Compound; Case; Method; Remark; Result
(101) face of α-cristobalite (SiO2) bearing 4.9 single silanols (≡Si–OH) per square nanometre; reaction O-H* + GeH4 → O-GeH3* + H2 (first ligand exchange), 1.63 nm² cell; transition-state theory on HSE06-D3(BJ)//r2SCAN+rVV10 with a CCSD(T) cluster correction; r2SCAN+rVV10 missed its lab check on barriers; "log10 of the rate constant of crossing the barrier in s⁻¹ (from the adsorbed state, 300 °C) -7.2; log10 of the rate constant of crossing the barrier in s⁻¹ (from the adsorbed state, 400 °C) -4.4"
amorphous Si3N4 with 4.3 NH2 and 4.3 NH per nm²; etch step (*N)3Si(NH2) + HF(g) + NH3(g) → (*N)3SiF + NH3(g) + NH3(g) (HF replacing NH2, with NH3 as the proton's relay), at the Si that starts bonded to N at 1.72, N at 1.75, N at 1.77 and N at 1.77 Å, whose 1.72 Å bond breaks, 1.16 nm² cell; transition-state theory on RPBE//r2SCAN+rVV10; "r2SCAN+rVV10 missed its lab check on barriers; its edge-sharing tetrahedra may be unusually reactive; one patch of a glass that a learned potential made; one site of one small amorphous model; the barrier may be largely the molecule's release from another site; the surface is metastable, as it has a lower form"; "log10 of the rate constant of crossing the barrier in s⁻¹ (from the adsorbed state, 25 °C) -10.3; log10 of the rate constant of crossing the barrier in s⁻¹ (from the adsorbed state, 250 °C) -0.4; log10 of the rate constant of crossing the barrier in s⁻¹ (from the adsorbed state, 600 °C) 4.9"